{"formula": "RaSr2MgSi2O8", "sg": "P-3m1", "xc": "r2SCAN meta-GGA", "calculated min. direct gap [eV]": 5.76, "calculated band gap including spin-orbit coupling [eV]": 5.52}
{"formula": "rhombohedral Pb4InSb3O13", "sg": "R3m, #160", "xc": "HSE06 hybrid DFT", "calculated min. direct gap [eV]": 2.70, "calculated band gap including spin-orbit coupling [eV]": 2.25, "calculated Eg^dir (with SOC) [eV]": 2.58}